Within PBEsol, C11b MoSi2 with Ni substituted on Si sites at the (112)[1-10] symmetric tilt grain boundary (0.82 nm² per solute atom) (remark: not checked against measurements) is found to have a change in Griffith work of interfacial separation per solute atom (Rice-Wang, negative if embrittling), solute at the energetically preferred site on either fracture surface of 0.32 eV.
Cl-segregated Cu(111)/W(110) coincidence interface (solute coverage 1 atom per 1.11 nm², 10:8 coincidence cell, 5.3° rotation, W strained -0.3% and -2.3%) was studied in RPBE (remark: the same calculation in r2SCAN missed its lab check; an idealized interface, with no sites tried inside the W; the conductor would break within itself first), where its ΔW_sep per solute atom (Rice-Wang), solute on the W fracture surface, negative for embrittlement equals -3.89 eV.
Within RPBE, Mn substituting for Ni at the coincidence interface of NiAl(110) with Ru(0001) (one solute atom per 0.93 nm², matched at 8:15 surface cells, rotated by 30°, Ru strained by -0.2% and -2.2%) (remark: the same calculation in r2SCAN missed its lab check; an idealized interface, with no sites tried inside the Ru; the conductor would break within itself first) is found to have a Rice-Wang ΔW_sep per solute, solute retained on the cleaved NiAl surface (< 0 embrittling) of 0.35 eV.
Mo (bcc) sigma-5 (310)[001] symmetric tilt boundary containing Sb (0.78 nm² per solute atom) was studied in r2SCAN (remark: only its sign was checked against measurements), where its change in Griffith work of interfacial separation per solute atom (Rice-Wang, negative if embrittling), solute at the energetically preferred site on either fracture surface equals -2.63 eV and its change in the Griffith work of interfacial separation due to the solute (most stable site on either fracture surface) equals -0.54 J m⁻².
Within PBEsol, ruthenium at the coincidence interface joining Ir(111) to bcc Ta(110) (solute coverage 1 atom per 0.77 nm², 6:5 coincidence cell, 19.5° rotation, Ta strained 0.8% and -1.3%) (remark: the same calculation in r2SCAN missed its lab check; an idealized interface, with no sites tried inside the Ta; the conductor would break within itself first) is found to have a ΔW_sep per solute atom (Rice-Wang), solute on the Ta fracture surface, negative for embrittlement of 0.25 eV.
Within RPBE, Si on Ni sites at the coincidence-matched interface of N-terminated wurtzite AlN(000-1) with NiAl(110) (A = 0.93 nm² per solute, coincidence lattice of 8:11 surface meshes, azimuthal rotation 12.4°, AlN strained by 3.7% and -2.7%) (remark: the same calculation in r2SCAN missed its lab check; an idealized interface, with no sites tried inside the AlN; the conductor would break within itself first) is found to have a Rice-Wang ΔW_sep per solute, solute retained on the cleaved NiAl surface (< 0 embrittling) of -0.29 eV.
Within PBEsol, S at the coincidence interface of Ru(0001) with TiN(001) (one solute atom per 1.01 nm², matched at 16:11 surface cells, rotated by 4.3°, TiN strained by 3.1% and -0.2%) (remark: the same calculation in r2SCAN missed its lab check; an idealized interface, with no sites tried inside the TiN) is found to have a Rice-Wang ΔW_sep per solute, solute retained on the cleaved TiN surface (< 0 embrittling) of 0.37 eV.
Within r2SCAN, Co substituting for Al at the coincidence interface of Al-terminated θ-CuAl2(001) with Ti(0001) (solute coverage 1 atom per 1.08 nm², 3:15 coincidence cell, 15° rotation, Ti strained 0.1% and -3.6%) (remark: this method missed its lab check; an idealized interface, with no sites tried inside the Ti; the partner has distorted; may depend strongly on the coverage; the host has moments that may be an artifact; the interface was relaxed in a higher electronic state; the conductor would break within itself first; the fracture surfaces are metastable) is found to have a Rice-Wang ΔW_sep per solute, solute retained on the cleaved CuAl2 surface (< 0 embrittling) of 0.69 eV and a change in ideal work of separation per unit area on solute segregation, solute remaining on the CuAl2 surface of 0.10 J m⁻².